Calculated properties

Al1 B1 P1 Sb1 (P3m1, No. 156) was studied in DFT (PBEsol), where its theoretical energy gap equals 0.58 eV.
C2 Nb1 Zr1 (P4/mmm, No. 123) was studied in DFT (LDA), where its theoretical energy gap equals 0.00 eV.
Within SCAN, ordered Mg$_{0.5}$Zn$_{0.5}$O (P$\bar{4}$m2, No. 115) (biaxial ε$_{∥}$ = +1%, (100) plane) is found to have a theoretical energy gap of 2.38 eV. Measurements on Mg0.5Zn0.5O (alloy) find a band gap of 4.5 eV (film, metastable solid solution).
Within hybrid DFT (HSE06), ordered In$_{0.25}$Ga$_{0.75}$P (P$\bar{4}$m2, No. 115) is found to have a theoretical energy gap of 2.12 eV.